Within r2SCAN meta-GGA, TaSiAs (P4/nmm) is found to have a density of states within about 0.4 eV of the Fermi level of 0.227 states/eV per atom.
Within DFT (PBEsol), Cd_{Al} (site 1 of 2) in Ni3Ag3Al2 (Pmm2) (12.5% Cd) is found to have a density of states within about 0.4 eV of the Fermi level of 0.621 states/eV per atom.
W3VS8 (Pmm2) was studied in DFT (PBE), where its density of states within about 0.4 eV of the Fermi level equals 0.231 states/eV per atom.
Within DFT (PBEsol), neutral V_{Si} (site 1 of 2) in CaZrCo4Si4 (C2/m) (30-atom cell) is found to have a density of states within about 0.4 eV of the Fermi level of 0.664 states/eV per atom.
Neutral H_{i} in Sr3VRuO7 (I4mm) (24-atom cell) was studied in vdW-DF-C09, where its density of states within about 0.4 eV of the Fermi level equals 0.364 states/eV per atom, its spin polarisation near the Fermi level equals 2.88 %, its net spin moment of the cell equals 1.292 μB and its largest spin moment on one atom equals 0.432 μB.
Within DFT-LDA, Al_{Co} (4-fold site) in Co3S4 (tricobalt tetrasulfide) (Fd-3m) (16.7% Al) is found to have a density of states within about 0.4 eV of the Fermi level of 0.648 states/eV per atom, a spin polarisation near the Fermi level of -10.86 %, a net spin moment of the cell of 0.923 μB and a largest spin moment on one atom of 0.523 μB.
Neutral H_{i} in RhO2 (rhodium dioxide) (P42/mnm) (24-atom cell) was studied in DFT (PBEsol), where its density of states within about 0.4 eV of the Fermi level equals 0.532 states/eV per atom.
Ti2RuCN2 (Imm2) was studied in r2SCAN meta-GGA, where its density of states within about 0.4 eV of the Fermi level equals 0.178 states/eV per atom.
Within r2SCAN meta-GGA, Ni_{Pt} in PtHg2 (P4/mmm) (1 in 8) (remark: doubtful) is found to have a density of states within about 0.4 eV of the Fermi level of 0.301 states/eV per atom.
ZrHfTi2N4 (C2/m) was studied in r2SCAN meta-GGA, where its density of states within about 0.4 eV of the Fermi level equals 0.374 states/eV per atom.
TiNbSi4 (F222) was studied in DFT-LDA, where its density of states within about 0.4 eV of the Fermi level equals 0.290 states/eV per atom.
Within DFT (PBE), Pb substituting for Pt in PtNi3Al4 (C2/m) (1 in 4) is found to have a density of states within about 0.4 eV of the Fermi level of 0.355 states/eV per atom.
Neutral V_{Ag} in SrAg2 (Imma) (24-atom cell) was studied in r2SCAN meta-GGA, where its density of states within about 0.4 eV of the Fermi level equals 0.390 states/eV per atom.
Within DFT-LDA, LiFeSSe (P3m1) is found to have a density of states within about 0.4 eV of the Fermi level of 0.656 states/eV per atom.
Within DFT-LDA, Bi substituting for Sb in InGa2As2Sb (P3m1) (1 in 4) is found to have a density of states within about 0.4 eV of the Fermi level of 0.055 states/eV per atom.
Neutral V_{Mg} (next to 2 Al and 10 Mg) in Mg14AlBi (P-6m2) (32-atom cell) was studied in PBE+D3(BJ), where its density of states within about 0.4 eV of the Fermi level equals 0.408 states/eV per atom.